Calculated properties

Calculations on the reaction [C6H4N3]* + Hf(NMe2)4 → NMe2* + [C6H4N3]Hf(NMe2)3 (Hf(NMe2)4 = tetrakis(dimethylamido)hafnium) at a full inhibitor layer of benzotriazole (bound by benzotriazole + NH2* → C6H4N3* + NH3; 3.4 per nm²) on amorphous Si3N4 with 4.3 NH2 and 4.3 NH per 100 Å² of surface (1.16 nm² of surface per supercell) with rev-vdW-DF2//r2SCAN+rVV10 (remark: not checked against measurements; from a constrained structure, not a true saddle; its edge-sharing tetrahedra may be unusually reactive; one patch of a glass that a learned potential made; the slab has a lower form) yield an apparent activation energy relative to the separated reactants of 2.73 eV and an activation energy from the adsorbed state of 3.34 eV.
With optB88-vdW//r2SCAN+rVV10, we obtain for the reaction [C4H7O]* + Hf(MeCp)2Me(OMe) → Me* + [C4H7O]Hf(MeCp)2(OMe)* (Hf(MeCp)2Me(OMe) = methoxo(methyl)bis(methylcyclopentadienyl)hafnium) at a full inhibitor layer of butanal (bound by butanal → C4H7O* + ½ H2; 4.0 per nm²), less one molecule per cell, on bare (110) face of tungsten (1.48 nm² of surface per supercell) (remark: not checked against measurements; from a constrained structure, not a true saddle) an apparent activation energy relative to the separated reactants of 0.03 eV and an activation energy from the adsorbed state of 1.35 eV.
Calculations on the reaction MoCl5 → MoCl4* + Cl* at a full inhibitor layer of aniline (bound by aniline → C6H6N* + ½ H2; 3.4 per nm²) on bare WC(0001), ending in W (0.88 nm² of surface per supercell) with r2SCAN+rVV10 (remark: not checked against measurements; from a constrained structure, not a true saddle; the top may be a constrained point on the way into the layer) yield an apparent activation energy relative to the separated reactants of -1.59 eV.
With optB88-vdW//r2SCAN+rVV10, we obtain for the reaction Ru(tmm)(CO)3 → Ru(tmm)(CO)2* + CO* (Ru(tmm)(CO)3 = tricarbonyl(trimethylenemethane)ruthenium) at a full inhibitor layer of trimethoxy(propyl)silane (bound by Si(nPr)(OMe)3 → SiC5H13O2* + CH2O* + ½ H2; 2.0 per nm²) on bare Mo(110) (1.54 nm² cell) (remark: not checked against measurements; from a constrained structure, not a true saddle; the inhibitors move aside, over an unknown barrier; the top may be a constrained point on the way into the layer) an apparent activation energy relative to the separated reactants of 0.51 eV and a shift of the transition-state energy by the inhibitor, inhibited less uninhibited surface, each at its best site of 5.01 eV.
With r2SCAN+rVV10, we obtain for the reaction N-H* + MoOF4 → N-MoOF3* + HF on AlN(0001) with a mixed 3:1 NH2:NH3 termination, one group on every top Al atom (1.00 nm² of surface per supercell) (remark: this method missed its lab check on barriers; an unconfirmed saddle; other bonds change too; the polar slab has an unscreened field; the saddle may be that of another motion) an apparent activation energy relative to the separated reactants of -0.42 eV.
Calculations on the reaction Si-H + H2 → Si-H + H2 of one molecule with one Si-H bond in non-crystalline SiC hydrogenated to 42 at.% H (cell formula Si40C44H60) (one 1.47 Å bond chosen for a low-energy saddle point, first coordination shell 1 H + 3 C around the attacked Si and 1 Si around the leaving H) with rev-vdW-DF2 on r2SCAN+rVV10 geometries (remark: barely checked against measurements; the glass is a bond-switching model; other bonds change too; probably about 0.2 eV too low, to judge by coupled cluster on molecules) yield a transition-state energy relative to the gas-phase molecule and pristine glass of 2.30 eV and an activation barrier ΔE‡ referenced to the molecule's most stable precursor state at the bond of 2.28 eV.
Calculations on the reaction MoF6 → MoF6* (between the inhibitors) at a full inhibitor layer of bis(dimethylamino)dimethylsilane (bound by SiMe2(NMe2)2 → SiC4H12N* + C2H6N*; 1.1 per nm²), less one molecule per cell, on clean TiN(100) (1.78 nm² of surface per supercell) with r2SCAN+rVV10 (remark: not checked against measurements; a lower path may exist; the top may be a constrained point on the way into the layer) yield an apparent activation energy relative to the separated reactants of -1.81 eV and an activation energy from the adsorbed state of 4.05 eV.
With HSE06-D3(BJ)//r2SCAN+rVV10, we obtain for the reaction [C6H5S]* + HfCp(NMe2)3 → NMe2* + [C6H5S]Hf(C5H5)(NMe2)2 (HfCp(NMe2)3 = (cyclopentadienyl)tris(dimethylamido)hafnium) at a full inhibitor layer of benzenethiol (bound by PhSH + OH* → C6H5S* + H2O; 4.2 per nm²) on a-HfO2 with an OH site density of 6.7 sites/nm² (1.19 nm² of surface per supercell) (remark: not checked against measurements; a higher saddle may lie on the way; from a constrained structure, not a true saddle; one patch of a glass that a learned potential made) an apparent activation energy relative to the separated reactants of 2.49 eV and an activation energy from the adsorbed state of 3.38 eV.
With rev-vdW-DF2 on r2SCAN+rVV10 geometries, we obtain for the reaction Hf-O + H2O → Hf-OH + H-O of one molecule with one Hf-O bond in amorphous Hf2Si2O5N2 (at one 2.21 Å bond picked for a low transition state, with the attacked Hf bonded to 6 O, and the leaving O to 3 Hf at angles of 99° and 137° to the bond) (remark: barely checked against measurements; a learned potential made the glass; other bonds change too; probably about 0.2 eV too low, to judge by coupled cluster on molecules; the search is unsure in glasses with a metal; the attacked bond doesn't fully break) a transition-state energy relative to the gas-phase molecule and pristine glass of -0.84 eV and an activation barrier ΔE‡ referenced to the molecule's most stable precursor state at the bond of 0.80 eV.
With r2SCAN+rVV10, we obtain for the reaction Ru(EtCp)2 → C14H17Ru* + H* (by C-H scission; Ru(EtCp)2 = bis(ethylcyclopentadienyl)ruthenium) at a full inhibitor layer of 3-hexyne (bound by hexyne → C6H9* + ½ H2; 2.7 per nm²) on bare Cu(111) (1.48 nm² cell) (remark: not checked against measurements; an unconfirmed saddle; the inhibitors move aside, over an unknown barrier) an apparent activation energy relative to the separated reactants of 1.15 eV, an activation energy from the adsorbed state of 1.82 eV and a shift of the transition-state energy by the inhibitor, inhibited less uninhibited surface, each at its best site of 1.19 eV.
Calculations on the reaction O-H* + MoCl5 → O-MoCl4* + HCl at a full inhibitor layer of dichlorodimethylsilane (bound by SiMe2Cl2 + H* → SiC2H6Cl* + HCl; 3.6 per nm²) on a-Al2O3 with an OH site density of 7.2 sites/nm² (1.11 nm² of surface per supercell) with r2SCAN+rVV10 (remark: not checked against measurements; from a constrained structure, not a true saddle; one patch of a glass that a learned potential made; the slab has a lower form) yield an apparent activation energy relative to the separated reactants of 4.21 eV, an activation energy from the adsorbed state of 4.72 eV and a shift of the transition-state energy by the inhibitor, inhibited less uninhibited surface, each at its best site of 5.53 eV.
Calculations on the reaction Mo(PhEt)2 → Mo(PhEt)* + PhEt (with further changes of bonds; Mo(PhEt)2 = bis(ethylbenzene)molybdenum) on Si(100)-(2×1):H with one H per dimer atom (1.18 nm² of surface per supercell) with optB88-vdW//r2SCAN+rVV10 (remark: r2SCAN+rVV10 missed its lab check on barriers; a lower path may exist; a structure isn't fully relaxed; from a constrained structure, not a true saddle) yield an apparent activation energy relative to the separated reactants of 0.99 eV.